Relaxed structures from a DFT study of these cases:
- atomic Cl on the Cu(100) surface; 1.7 Cl atoms/nm²
- subsurface interstitial Cl under the Cu(100) surface; 1.7 Cl atoms/nm²
- inward diffusion of Cl at the Cu(100) surface; 1.7 Cl atoms/nm²
- outward diffusion of Cl at the Cu(100) surface; 1.7 Cl atoms/nm²
- the transition state for diffusion of Cl into the Cu(100) surface; 1.7 Cl atoms/nm²

They can include metastable forms, forms that only their symmetry keeps from distorting, and reference structures, such as a clean host or a free molecule. Many lattices were held, and may come from another functional. Learned potentials proposed many of the starting structures, and made any amorphous part.

A slab (1 Cl and 63 Cu atoms), relaxed in rev-vdW-DF2 with the first 18 atoms held:
64
Lattice="7.6515 0 0 0 7.6515 0 0 0 24.3" pbc="T T F"
Cu 1.275 1.275 5.5
Cu 3.826 1.275 5.5
Cu 6.376 1.275 5.5
Cu 1.275 3.826 5.5
Cu 3.826 3.826 5.5
Cu 6.376 3.826 5.5
Cu 1.275 6.376 5.5
Cu 3.826 6.376 5.5
Cu 6.376 6.376 5.5
Cu 0 0 7.303
Cu 2.55 0 7.303
Cu 5.101 0 7.303
Cu 0 2.55 7.303
Cu 2.55 2.55 7.303
Cu 5.101 2.55 7.303
Cu 0 5.101 7.303
Cu 2.55 5.101 7.303
Cu 5.101 5.101 7.303
Cu 1.275 1.274 9.108
Cu 3.824 1.277 9.106
Cu 6.377 1.277 9.106
Cu 1.275 3.826 9.107
Cu 3.827 3.826 9.108
Cu 6.375 3.826 9.108
Cu 1.275 6.378 9.108
Cu 3.824 6.375 9.106
Cu 6.377 6.375 9.106
Cu 2.55 0 10.911
Cu 5.101 0 10.913
Cu 7.649 0 10.912
Cu 5.101 2.548 10.91
Cu 0.004 2.554 10.914
Cu 2.545 2.554 10.913
Cu 0.004 5.098 10.914
Cu 2.545 5.097 10.913
Cu 5.101 5.103 10.91
Cu 1.274 1.273 12.713
Cu 3.82 1.279 12.708
Cu 6.378 1.279 12.709
Cu 1.275 3.826 12.749
Cu 3.828 3.826 12.712
Cu 6.372 3.826 12.712
Cu 1.274 6.378 12.713
Cu 3.82 6.372 12.708
Cu 6.378 6.372 12.709
Cu 2.561 0 14.518
Cu 5.099 0 14.491
Cu 7.636 0 14.519
Cu 2.559 2.54 14.528
Cu 5.1 2.537 14.519
Cu 7.639 2.54 14.528
Cu 2.559 5.112 14.528
Cu 5.1 5.114 14.519
Cu 7.638 5.112 14.529
Cu 1.274 1.273 16.26
Cu 3.793 1.305 16.313
Cu 6.405 1.306 16.314
Cu 1.275 3.826 16.273
Cu 3.828 3.826 16.259
Cu 6.372 3.826 16.261
Cu 3.792 6.346 16.314
Cu 6.405 6.346 16.315
Cu 1.274 6.379 16.26
Cl 5.1 7.65 17.957

A slab (1 Cl and 63 Cu atoms), relaxed in rev-vdW-DF2 with the first 18 atoms held:
64
Lattice="7.6515 0 0 0 7.6515 0 0 0 24.3" pbc="T T F"
Cu 1.275 1.275 5.5
Cu 3.826 1.275 5.5
Cu 6.376 1.275 5.5
Cu 1.275 3.826 5.5
Cu 3.826 3.826 5.5
Cu 6.376 3.826 5.5
Cu 1.275 6.376 5.5
Cu 3.826 6.376 5.5
Cu 6.376 6.376 5.5
Cu 0 0 7.303
Cu 2.55 0 7.303
Cu 5.101 0 7.303
Cu 0 2.55 7.303
Cu 2.55 2.55 7.303
Cu 5.101 2.55 7.303
Cu 0 5.101 7.303
Cu 2.55 5.101 7.303
Cu 5.101 5.101 7.303
Cu 1.278 1.278 9.107
Cu 3.828 1.273 9.113
Cu 6.373 1.277 9.106
Cu 1.273 3.828 9.113
Cu 3.827 3.827 9.108
Cu 6.377 3.826 9.11
Cu 1.277 6.372 9.106
Cu 3.826 6.377 9.11
Cu 6.374 6.374 9.103
Cu 0.002 0.002 10.91
Cu 2.543 0 10.911
Cu 0 2.543 10.911
Cu 2.553 2.553 10.912
Cu 5.101 2.553 10.92
Cu 2.554 5.101 10.92
Cu 5.098 5.098 10.917
Cu 7.647 5.109 10.916
Cu 5.109 7.647 10.916
Cu 1.266 1.266 12.726
Cu 3.828 1.266 12.697
Cu 6.401 1.257 12.718
Cu 1.266 3.828 12.697
Cu 3.822 3.822 12.744
Cu 6.384 3.823 12.709
Cu 1.257 6.401 12.718
Cu 3.823 6.384 12.709
Cu 6.391 6.391 12.722
Cu 2.522 0.003 14.498
Cu 0.004 2.522 14.498
Cu 2.539 2.539 14.493
Cu 5.127 2.526 14.49
Cu 2.527 5.127 14.49
Cu 5.108 5.107 14.49
Cu 7.639 5.15 14.489
Cu 5.15 7.639 14.489
Cu 3.86 1.249 16.212
Cu 6.374 1.286 16.248
Cu 3.778 3.778 16.238
Cu 6.387 3.805 16.249
Cu 1.249 3.86 16.212
Cu 1.286 6.374 16.248
Cu 3.805 6.387 16.249
Cu 1.354 1.355 16.283
Cu 6.349 6.348 16.282
Cu 5.021 5.021 17.849
Cl 0.084 0.083 17.85

A slab (1 Cl and 63 Cu atoms), relaxed in rev-vdW-DF2 with the first 18 atoms held:
64
Lattice="7.6515 0 0 0 7.6515 0 0 0 24.3" pbc="T T F"
Cu 1.275 1.275 5.5
Cu 3.826 1.275 5.5
Cu 6.376 1.275 5.5
Cu 1.275 3.826 5.5
Cu 3.826 3.826 5.5
Cu 6.376 3.826 5.5
Cu 1.275 6.376 5.5
Cu 3.826 6.376 5.5
Cu 6.376 6.376 5.5
Cu 0 0 7.303
Cu 2.55 0 7.303
Cu 5.101 0 7.303
Cu 0 2.55 7.303
Cu 2.55 2.55 7.303
Cu 5.101 2.55 7.303
Cu 0 5.101 7.303
Cu 2.55 5.101 7.303
Cu 5.101 5.101 7.303
Cu 1.379 3.729 9.07
Cu 6.273 3.722 9.063
Cu 1.378 6.475 9.07
Cu 6.273 6.481 9.063
Cu 1.282 1.277 9.174
Cu 3.831 1.277 9.171
Cu 6.377 1.276 9.174
Cu 3.827 3.824 9.176
Cu 3.827 6.379 9.176
Cu 7.637 5.101 10.291
Cu 0.005 0.019 11.015
Cu 2.566 0.012 11.045
Cu 5.1 0.011 11.045
Cu 0.005 2.536 11.014
Cu 2.567 2.545 11.045
Cu 5.1 2.544 11.045
Cu 2.578 5.104 11.017
Cu 5.097 5.104 11.015
Cl 0.055 5.106 12.403
Cu 1.263 1.28 12.927
Cu 6.394 1.278 12.932
Cu 3.854 3.846 12.93
Cu 3.852 6.367 12.93
Cu 3.828 1.281 12.955
Cu 1.513 3.613 13.122
Cu 6.2 3.629 13.094
Cu 1.513 6.597 13.125
Cu 6.197 6.577 13.098
Cu 0.021 0.032 14.863
Cu 2.614 0.045 14.92
Cu 5.092 0.041 14.903
Cu 0.022 2.526 14.862
Cu 2.615 2.519 14.92
Cu 5.092 2.522 14.902
Cu 2.607 5.106 14.867
Cu 5.102 5.105 14.858
Cu 0.024 5.104 14.972
Cu 1.315 3.811 16.619
Cu 6.383 3.811 16.618
Cu 1.315 6.395 16.619
Cu 6.381 6.396 16.618
Cu 1.29 1.279 16.657
Cu 3.859 1.283 16.69
Cu 6.412 1.28 16.653
Cu 3.855 3.844 16.656
Cu 3.854 6.373 16.655

A slab (1 Cl and 63 Cu atoms), relaxed in rev-vdW-DF2 with the first 18 atoms held:
64
Lattice="7.6515 0 0 0 7.6515 0 0 0 24.3" pbc="T T F"
Cu 1.275 1.275 5.5
Cu 3.826 1.275 5.5
Cu 6.376 1.275 5.5
Cu 1.275 3.826 5.5
Cu 3.826 3.826 5.5
Cu 6.376 3.826 5.5
Cu 1.275 6.376 5.5
Cu 3.826 6.376 5.5
Cu 6.376 6.376 5.5
Cu 0 0 7.303
Cu 2.55 0 7.303
Cu 5.101 0 7.303
Cu 0 2.55 7.303
Cu 2.55 2.55 7.303
Cu 5.101 2.55 7.303
Cu 0 5.101 7.303
Cu 2.55 5.101 7.303
Cu 5.101 5.101 7.303
Cu 1.274 1.276 9.115
Cu 3.826 1.276 9.11
Cu 6.377 1.276 9.115
Cu 1.276 3.825 9.114
Cu 3.826 3.828 9.116
Cu 6.375 3.825 9.114
Cu 1.276 6.378 9.114
Cu 3.826 6.375 9.116
Cu 6.375 6.378 9.114
Cu -0.001 0.006 10.928
Cu 2.56 0.012 10.923
Cu 5.09 0.012 10.923
Cu -0.001 2.547 10.928
Cu 2.56 2.541 10.923
Cu 5.09 2.541 10.923
Cu -0.001 5.103 10.922
Cu 2.554 5.102 10.929
Cu 5.097 5.102 10.929
Cu 1.32 3.78 12.696
Cu 6.329 3.78 12.696
Cu 1.32 6.427 12.696
Cu 6.329 6.427 12.697
Cu 1.276 1.277 12.767
Cu 3.825 1.276 12.778
Cu 6.374 1.277 12.767
Cu 3.825 3.824 12.766
Cu 3.825 6.378 12.766
Cl 7.649 5.104 14.474
Cu 7.65 0.037 14.603
Cu 7.65 2.521 14.602
Cu 2.546 2.553 14.602
Cu 5.103 2.553 14.603
Cu 2.581 5.102 14.601
Cu 5.066 5.102 14.601
Cu 2.546 7.65 14.603
Cu 5.103 7.65 14.603
Cu 1.28 1.279 16.359
Cu 3.825 1.274 16.363
Cu 6.37 1.279 16.359
Cu 3.823 3.819 16.355
Cu 3.823 6.378 16.356
Cu 1.337 3.765 16.505
Cu 6.308 3.765 16.505
Cu 1.336 6.445 16.505
Cu 6.309 6.445 16.506
Cu 7.648 5.104 18.002

A slab (1 Cl and 63 Cu atoms), relaxed in rev-vdW-DF2 with the first 18 atoms held:
64
Lattice="7.6515 0 0 0 7.6515 0 0 0 24.3" pbc="T T F"
Cu 1.275 1.275 5.5
Cu 3.826 1.275 5.5
Cu 6.376 1.275 5.5
Cu 1.275 3.826 5.5
Cu 3.826 3.826 5.5
Cu 6.376 3.826 5.5
Cu 1.275 6.376 5.5
Cu 3.826 6.376 5.5
Cu 6.376 6.376 5.5
Cu 0 0 7.303
Cu 2.55 0 7.303
Cu 5.101 0 7.303
Cu 0 2.55 7.303
Cu 2.55 2.55 7.303
Cu 5.101 2.55 7.303
Cu 0 5.101 7.303
Cu 2.55 5.101 7.303
Cu 5.101 5.101 7.303
Cu 1.278 1.278 9.111
Cu 3.827 1.274 9.117
Cu 6.375 1.279 9.113
Cu 1.274 3.827 9.116
Cu 3.825 3.825 9.109
Cu 6.377 3.826 9.118
Cu 1.278 6.375 9.113
Cu 3.825 6.378 9.118
Cu 6.374 6.374 9.112
Cu 2.553 0.003 10.927
Cu 5.101 0.002 10.928
Cu 0.003 2.554 10.927
Cu 2.559 2.56 10.925
Cu 5.093 2.557 10.927
Cu 0.001 5.101 10.928
Cu 2.556 5.093 10.927
Cu 5.093 5.094 10.918
Cu 7.65 7.651 10.915
Cu 1.317 1.318 12.693
Cu 6.343 1.31 12.696
Cu 1.31 6.343 12.694
Cu 6.331 6.333 12.7
Cu 3.83 1.276 12.768
Cu 1.274 3.83 12.769
Cu 3.832 3.833 12.761
Cu 6.379 3.826 12.759
Cu 3.825 6.381 12.758
Cl 0.003 0.004 14.491
Cu 2.587 0.009 14.595
Cu 5.054 0.007 14.609
Cu 0.004 2.593 14.6
Cu 2.558 2.562 14.577
Cu 5.098 2.553 14.586
Cu 0.005 5.06 14.608
Cu 2.554 5.102 14.586
Cu 5.1 5.1 14.588
Cu 3.823 1.267 16.394
Cu 1.272 3.84 16.392
Cu 6.385 3.815 16.364
Cu 3.868 3.866 16.369
Cu 3.812 6.391 16.364
Cu 1.285 1.304 16.47
Cu 6.302 1.316 16.455
Cu 1.312 6.319 16.45
Cu 6.305 6.307 16.469
Cu 2.619 2.626 17.994
